compound	system	theory	remark	result
NH₃-assisted H₂O₂ oxidation of the Si-Si bond of the Si model cluster Si(SiH₃)₂(OH)-SiH₃ in aqueous solution	3 extra waters included explicitly, relative to the preassociated etchant at 1 M, multistep oxidation path	LC-ωPBE-D3(BJ)/SMD//B3LYP-D4	this method missed its lab check	G(reactant complex) − G(separated reactants) at 25 °C 13.4 kJ mol⁻¹; activation free energy ΔG‡ from the isolated reactants to TS1 at 25 °C (H transfer with formation of the Si-O bond) 59.7 kJ mol⁻¹; ΔG(INT) vs. separated reactants (adduct, 25 °C) 40.9 kJ mol⁻¹; free energy of the second transition state (Si–O bond forming, Si–Si and O–O bonds breaking, hydrogen transfer) with respect to the isolated reactants at 25 °C 71.3 kJ mol⁻¹; G_rel of the product complex (25 °C, reference: infinitely separated reactants) -493.7 kJ mol⁻¹
pristine W(110)	tetrakis(dimethylamido)hafnium adsorbed on a full inhibitor layer of HCOOH (bound by HCOOH → CHO2* + ½ H2; 7.4 per nm²), 1.48 nm² supercell	rev-vdW-DF2//r2SCAN+rVV10	not checked against measurements	molecular ΔE_ads (negative for binding) -0.99 eV
amorphous HfO₂ with 6.7×10¹⁴ OH/cm²	reaction O-H* + SiMe2(NMe2)2 → O-SiMe2(NMe2)* + HNMe2 (SiMe2(NMe2)2 = bis(dimethylamino)dimethylsilane), 1.19 nm² periodic slab, gas held at 10 Pa	transition-state theory on ωB97M-V//r2SCAN+rVV10	r2SCAN+rVV10 missed its lab check on sticking probabilities; one patch of a glass that a learned potential made	Arrhenius activation energy of the reaction from the adsorbed state at 250 °C 0.79 eV; log10 of the forward rate constant from the adsorbed state (s⁻¹) at 250 °C 3.3; log10(k_−1/s⁻¹) for the reverse step at 250 °C 2.8; log10 of the probability of reaction per gas-surface collision at 250 °C -4.5
tetragonal (P42/nmc) Hf0.5Zr0.5O2 with Se on 3.12% of the anion sites	zero external stress, random alloy modelled by one Hf₁₆Zr₁₆O₆₂Se₂ SQS	DFT (LDA)	not checked against measurements; the tetragonal cell is distorted, and is tetragonal only on average	ε_∞ (mean) 5.61